Calculated properties

Crystal	Space group	Method	Remark	Formation enthalpy [eV/atom]	measured
spinel tricobalt tetraselenide	-	LDA	doubtful: it includes the strain energy of another functional's geometry	-0.3	Co0.75Se (alloy, γ): formation enthalpy -71.4 kJ/mol (873 K result recalculated to 298 K with estimated heat capacity, isopiestic vapour pressure)
Br1 Cl5 Cs2 Ge1	I4mm, No. 107	LDA	doubtful: it includes the strain energy of another functional's geometry	-1.6	-
ordered Mg0.5Cd0.5GeP1.5As0.5	P1, No. 1	WC	doubtful: it includes the strain energy of another functional's geometry	-0.2	-
ordered Mg0.25Cd0.75S0.75Se0.25	Fmm2, No. 42	SCAN+rVV10	doubtful: it includes the strain energy of another functional's geometry	-0.9	-